Calculated properties

| crystal | symmetry | case | method | remark | result |
|---|---|---|---|---|---|
| Cu8 Se6 Si1 | Pmn2₁ | Si-site Al (Al(Si)) | r²SCAN with HSE06 band edges | By its imaginary polar vibration the perfect crystal would distort at 0 K, and these numbers are for the undistorted form | transition level above valence band (0/-1) 0.03 eV; transition level below conduction band (0/-1) 1.26 eV |
| CaZnAsCl | R-3m | - | r²SCAN+rVV10 | - | nearest neighbours (Zn–As) 2.50 Å; nearest neighbours (Ca–Cl) 2.74 Å |
| Y₂Te₃ (diyttrium tritelluride) | R3̄m | Te-site F (F(Te)), multiplicity 6, Wyckoff letter c, fractional position 0, 0, 0.22 | DD-RSH-CAM | further charges may be stable | transition level above valence band (+1/0) 1.63 eV; transition level below conduction band (+1/0) 0.04 eV |
| SrAl2GeO6 | C2/c | Sb on Ge's site | HSE06 | - | transition level above valence band (+1/0) 2.94 eV; transition level below conduction band (+1/0) 2.68 eV; transition level above valence band (0/-1) 3.44 eV; transition level below conduction band (0/-1) 2.17 eV |
| cristobalite-type boron arsenate | - | O-site Cl (Cl(O)) | r²SCAN with HSE06 band edges | - | zero phonon line (hole capture at charge -1) 4.03 eV; relaxation energy (hole capture at charge -1) 1.07 eV; mean phonon energy (hole capture at charge -1) 78 meV; classical barrier to nonradiative capture (hole capture at charge -1) 2.03 eV; emission peak if radiative (hole capture at charge -1) 2.95 eV; emission width at 300 K (hole capture at charge -1) 0.72 eV |
| cubic rubidium nickel trifluoride | - | (110) surface plane, top layer a half layer of F, then RbNiF, from the bulk band edges | r²SCAN+U | - | electron affinity 3.3 eV |
| ordered ZnTe₀.₅Se₀.₅ | P3m1 | Zn-site vanadium, Wyckoff site 1b, x = 1/3, y = 2/3, z = 0.47 | r²SCAN+rVV10 with HSE06 band edges | - | unpaired electrons (charge +1) 2; unpaired electrons (charge 0) 3 |
| Mo1 O12 Se3 Y2 | P1̄ | vacant O site (Va(O)), Wyckoff 2i, x = 0.04, y = 0.19, z = 0.39, growth conditions giving the defect its lowest formation energy | r²SCAN with HSE06 band edges | further charges may be stable | formation energy with Fermi level in mid gap 1.86 eV |
| In2GeSe | I-42d | (001) surface, ending in half a plane of In over GeSe, from the bulk band edges | r²SCAN+rVV10 | - | ionization potential 4.8 eV |
| Cs2 N4 Ni1 O12 | P1̄ | (001) surface plane, top layer O, then O and CsN, from the bulk band edges | r²SCAN+U | - | ionization potential 6.4 eV |
| As2 O9 Zn4 | P2₁/c | Zn-site Al (Al(Zn)), 4e site, x = 0.4, y = 0.02, z = 0.85, in the growth limit that most favours the defect | r²SCAN with HSE06 band edges | - | formation energy with Fermi level in mid gap -0.09 eV |
| Ba1 Bi2 O6 | Fddd | (111) surface plane, top layer O, then O, Ba and O | r2SCAN | - | tensile surface stress averaged over directions -0.3 N/m |
| Al2 Pd1 | Fm3̄m | (100) surface plane, top layer a half layer of Pd, then 2 Al | r2SCAN | - | outer atoms move out from slab middle (Pd) -0.17 Å |
| Ge1 Hf1 | Fm3̄m | (110) surface plane, top layer a half layer of Ge1 Hf1, then Ge1 Hf1 | r2SCAN | - | tensile surface stress averaged over directions 1.3 N/m |
| In2 S2 Se2 Zn1 | P1 | vacant Zn site (Va(Zn)) | r²SCAN+rVV10 with HSE06 band edges | further charges may be stable | unpaired electrons (charge +2) 0.00; unpaired electrons (charge 0) 0.00; unpaired electrons (charge -1) 1; unpaired electrons (charge -2) 0.00 |
| GaN (gallium mononitride) | - | Laᵢ migration, 3+ charge state | r2SCAN | In r2SCAN a form with the displaced host atom further from the guest, or the host further rearranged, lies up to 0.8 eV below the lowest compact form | migration barrier (within the (0 0 1) plane) 0.86 eV; upper bound on the migration barrier (in all three dimensions) 1.40 eV |